DFT results

DFT-r2SCAN run on CdTe, complex of the H interstitial and a missing Cd atom, q = +1 finished: Bader charge of Te (mean over 3 atoms 5.1 Å from the defect's centre) = -0.58 e, Bader charge of Cd (mean over 2 atoms 5.1 Å from the defect's centre) = 0.58 e, Bader charge of Cd (mean over 3 atoms 5.2 Å from the defect's centre) = 0.58 e